Simulation summary

## NpH2 [Fm-3m]
r2SCAN meta-GGA results
interband ε2 at 3 eV: 6.0
interband ε2 at 5 eV: 3.7

## NbAl₂ [No. 63]
r2SCAN meta-GGA results
interband ε2 at 3 eV: 13
interband ε2 at 5 eV: 15